Simulation summary

monoclinic La₂Cu₃Au₂ (C2/m); r2SCAN meta-GGA; compression modulus 79 GPa
orthorhombic ScHfSi₄ (Amm2); r2SCAN meta-GGA; volume-normalised absorption cross-section of a small spherical particle in water over 400–700 nm 12 μm²/μm³; volume-normalised absorption cross-section of a small spherical particle in water over 700–1350 nm 4.4 μm²/μm³
rhombohedral CaMnO₃ (calcium manganite) (R3̄); r2SCAN+U; electron band mass 5.40 m_0
rhombohedral Ta₂Be₁₇ (R3̄m); r2SCAN meta-GGA; mean ε2 over 800–2500 nm (interband only, no Drude term) 32
orthorhombic YScCu₁₀ (Pmmm); r2SCAN meta-GGA; elastic stiffness C44 47.1 GPa; elastic stiffness C55 49.4 GPa; elastic stiffness C66 50.5 GPa
monoclinic LiSrAmTeO₆ (Pc); r2SCAN meta-GGA; hole mass m_h at 25 degrees from [101] 3.4 m_0; hole mass m_h at 10 degrees from [101̄] 7.0 m_0; effective mass of holes in the b direction 7.7 m_0
monoclinic C₇H₇ClCuNO₂ (P2₁/c); r2SCAN+rVV10; shear modulus G 7.9 GPa; Young's modulus 20.8 GPa; Poisson coefficient 0.32; crystal density 2.09 g/cm3; inverse volume compressibility 16.8 GPa; universal anisotropic index 5.4
trigonal Pd₂SnSe₃ (P3̄m1); r2SCAN meta-GGA; d_NN(Pd–Se) 2.50 Å; d_NN(Pd–Sn) 2.85 Å